Calculations on AgV3O8 (C2/m) with DFT-r2SCAN yield a net magnetic moment μ of 0.00 μB/atom.
With r2SCAN+U, we obtain for CsCrSnF$_6$ (Cm) a net magnetic moment μ of 0.33 μB/atom.
Calculations on KPdZrF7 (Pnna) with DFT-r2SCAN yield a net magnetic moment μ of 0.00 μB/atom.
Calculations on BaCu$_2$(TeO$_3$)$_2$Cl$_2$ (P2$_1$) with r2SCAN+U yield a net magnetic moment μ of 0.00 μB/atom.
Calculations on Ce$_2$Th$_3$O$_9$ (I$\bar{4}$m2) with r2SCAN+U yield a net magnetic moment μ of 0.14 μB/atom.
With r2SCAN+rVV10, we obtain for Sr$_2$RhBiN (P4/mmm) a net magnetic moment μ of 0.00 μB/atom.
With r2SCAN+rVV10, we obtain for Tl$_2$Y$_2$PaS$_6$ (C2/m) a net magnetic moment μ of 0.09 μB/atom.
Calculations on MnPd8Pt2 (C2/m) with DFT-r2SCAN yield a net magnetic moment μ of 0.64 μB/atom.
Calculations on MnSn$_4$Te$_5$ (I4) with r2SCAN+rVV10 yield a net magnetic moment μ of 0.00 μB/atom.
With DFT-r2SCAN, we obtain for HfNbFe$_2$ (P4/mmm) a net magnetic moment μ of 0.00 μB/atom.
With r2SCAN+U, we obtain for NaUI$_4$Cl$_2$ (C2) a net magnetic moment μ of 0.00 μB/atom.
Calculations on Ti3Fe8Ga (R3m) with DFT-r2SCAN yield a net magnetic moment μ of 1.20 μB/atom.
With DFT-r2SCAN, we obtain for Rb$_3$In$_3$RuO$_8$ (R$\bar{3}$m) a net magnetic moment μ of 0.00 μB/atom.
With DFT-r2SCAN, we obtain for Y2CuSb (Amm2) a net magnetic moment μ of 0.00 μB/atom.
With DFT-r2SCAN, we obtain for Ni5Cu (Amm2) a net magnetic moment μ of 0.57 μB/atom.
Calculations on Cu$_2$VTe$_3$ (C2/m) with DFT-r2SCAN yield a net magnetic moment μ of 0.25 μB/atom.